{"formula": "CsAcS2", "sg": "P63/mmc", "xc": "r2SCAN", "formation energy from the elements [eV/atom]": -2.20}
{"formula": "TiSn3S3Se5", "sg": "P3m1", "xc": "r2SCAN+D3(BJ)", "cell volume per atom [Å³/atom]": 24.1}
{"formula": "ordered Ta₀.₅Nb₀.₅MoP₂", "sg": "Amm2", "xc": "optB88-vdW", "cell volume per atom [Å³/atom]": 15.5}
{"formula": "MgRaPH", "sg": "P3m1", "case": "+0.5% biaxial strain in the (0001) plane", "xc": "PBEsol", "static dielectric constant κ": 15.2}
{"formula": "TiW3", "sg": "Fm-3m", "xc": "PBEsol", "DOS within ~0.2 eV of EF [states/eV per atom]": 0.775, "average Fermi velocity [10⁵ m/s]": 5.901, "Hill shear modulus [GPa]": 93.79, "isotropic Young's modulus in the Voigt–Reuss–Hill (VRH) scheme [GPa]": 251.9, "C11 [GPa]": 406.4, "C12 [GPa]": 197.3}
{"formula": "monoclinic Ga₂S₃", "case": "-1.2% biaxial strain in the (001) plane", "xc": "HSE06", "calculated smallest valence-to-conduction band gap at the same k-point [eV]": 2.964, "experiment": "unstrained Ga2S3 (Cc): band gap = 3.2 eV"}
{"formula": "B₃N₂P", "sg": "Imm2", "xc": "GFN1-xTB (tight binding)", "remark": "without LO-TO splitting", "ω_max(Γ) [cm⁻¹]": 982}
{"formula": "RuZrLiAs", "sg": "F-43m", "xc": "LDA", "cell volume per atom [Å³/atom]": 14.3}
{"formula": "L12 PdCu3", "sg": "Pm-3m", "xc": "r2SCAN+rVV10", "formation energy from the elements [eV/atom]": -0.10}
{"formula": "Ti₂HfO", "sg": "Cmmm", "xc": "AM05", "DOS within ~0.2 eV of EF [states/eV per atom]": 0.499, "average Fermi velocity [10⁵ m/s]": 3.358}
{"formula": "Li₃PTe₄", "sg": "P-43m", "xc": "PET-OMAD-S (machine-learned potential)", "cell volume per atom [Å³/atom]": 38.0}
{"formula": "HfMo", "sg": "Cmm2", "xc": "MS2", "DOS within ~0.2 eV of EF [states/eV per atom]": 1.089}
{"formula": "In₃AgP₂Te₂", "sg": "P-4m2", "xc": "HISS+SOC", "effective mass of electrons [m0]": 0.09}
{"formula": "chalcopyrite SnMgAs₂", "sg": "I-42d", "xc": "PBEsol", "cell volume per atom [Å³/atom]": 27.5}
{"formula": "Al₂GaFe₃", "sg": "P4/mmm", "xc": "PET-OMat-S (machine-learned potential)", "lowest optical phonon frequency at Γ (imaginary shown as negative) [cm⁻¹]": 145.3}
{"formula": "CsBrF₂", "sg": "Pnnm", "xc": "PET-MAD-S 1.6 (machine-learned potential)", "Debye temperature from elastic constants [K]": 136.3}
{"formula": "ordered Cs₀.₇₅K₀.₂₅HO", "sg": "P1", "xc": "LDA", "remark": "doubtful", "hole effective mass (harmonic mean over directions) [m0]": 2.004}
{"formula": "Ir2Cu2Pd", "sg": "C2/m", "xc": "r2SCAN", "Cu–neighbour distance averaged over the 12 closest atoms [Å]": 2.664}
{"formula": "Zn₂AgSc", "sg": "Fm-3m", "xc": "r2SCAN-L", "DOS within ~0.2 eV of EF [states/eV per atom]": 0.393, "average Fermi velocity [10⁵ m/s]": 5.797}
{"formula": "Sc2GaN3", "sg": "C2/c", "case": "on the lattice of Sc2InN3", "xc": "GW (G₀W₀@HSE06)", "calculated energy band gap [eV]": 2.20}
{"formula": "GaGeP", "sg": "P3m1", "xc": "PBEsol", "effective mass of electrons [m0]": 0.16}
{"formula": "ordered SrScIn₀.₅Ga₀.₅", "sg": "Imma", "xc": "LDA", "cell volume per atom [Å³/atom]": 28.2}
{"formula": "Hf2InGa", "sg": "P4/mmm", "xc": "r2SCAN", "formation energy from the elements [eV/atom]": -0.37}
{"formula": "Rb3AuBr2", "sg": "Immm", "xc": "PBEsol", "remark": "without LO-TO splitting", "ω_max(Γ) [cm⁻¹]": 88}